Calculated properties

We ran SevenNet-0 (machine-learned potential) on CoPtNi in P3m1, trigonal and found that its modulus of rigidity (Hill average) is 75.92 GPa, its Hill-averaged Young's modulus is 206.5 GPa, its elastic stiffness coefficient c11 is 379.8 GPa, its elastic stiffness coefficient c12 is 200.2 GPa, its elastic stiffness coefficient c13 is 162.5 GPa and its elastic stiffness coefficient c33 is 402.8 GPa.
When In2PBr in Pmn21 is calculated with PET-OMAD-S (machine-learned potential), the modulus of rigidity (Hill average) is 13.83 GPa, the Hill-averaged Young's modulus is 35.57 GPa, the Poisson's ratio ν_H in the Hill approximation is 0.286, the isotropic aggregate V_P is 2.937 km s⁻¹, the v_t (polycrystal) is 1.607 km s⁻¹ and the Debye temperature (elastic) is 179.2 K.
When Sn₂GeSi₅ in Amm2, orthorhombic is calculated with PBEsol, the modulus of rigidity (Hill average) is 44.26 GPa, the Hill-averaged Young's modulus is 110.5 GPa, the largest normal-mode wavenumber at the simulation cell's Brillouin-zone center is 461.1 cm^-1, the mixing energy relative to Ge₃Si₅ and Sn₃Si₅ in the Amm2 structure is -13.65 meV per atom, the Poisson's ratio ν_H in the Hill approximation is 0.248 and the calculated Vickers hardness (empirical relation) is 6.683 GPa.
We ran SevenNet-0 (machine-learned potential) on Sr₂TiPbO₆ in P4mm, tetragonal and found that its modulus of rigidity (Hill average) is 43.62 GPa, its Hill-averaged Young's modulus is 111.1 GPa, its elastic stiffness coefficient c11 is 195.5 GPa, its elastic stiffness coefficient c12 is 65.11 GPa, its elastic stiffness coefficient c13 is 60.01 GPa and its elastic stiffness coefficient c33 is 72.53 GPa.
When TaReS4 in Pm is calculated with PET-OMat-S+D3(BJ) (machine-learned potential), the modulus of rigidity (Hill average) is 43.55 GPa, the Hill-averaged Young's modulus is 106.7 GPa and the Poisson's ratio ν_H in the Hill approximation is 0.225.
We ran MACE-MPA-0+D3(BJ) (machine-learned potential) on CdHfCl₆ in R3, rhombohedral and found that its modulus of rigidity (Hill average) is 7.46 GPa, its Hill-averaged Young's modulus is 18.85 GPa, its elastic stiffness coefficient c11 is 32.62 GPa, its elastic stiffness coefficient c12 is 14.36 GPa, its elastic stiffness coefficient c13 is 4.10 GPa and its elastic stiffness coefficient c33 is 18.49 GPa.
When FeMoSi₂ in P2₁, monoclinic is calculated with MACE-MPA-0 (machine-learned potential), the modulus of rigidity (Hill average) is 89.35 GPa and the Hill-averaged Young's modulus is 228.4 GPa.
When InGa₃Sb₄ in P-43m, cubic is calculated with PET-MAD-S 1.6+D3(BJ) (machine-learned potential), the modulus of rigidity (Hill average) is 25.86 GPa, the Hill-averaged Young's modulus is 65.76 GPa, the largest normal-mode wavenumber at the simulation cell's Brillouin-zone center is 214.7 cm^-1, the mixing energy relative to InSb and GaSb in the F-43m structure is 17.13 meV per atom, the Poisson's ratio ν_H in the Hill approximation is 0.271 and the calculated Vickers hardness (empirical relation) is 3.906 GPa.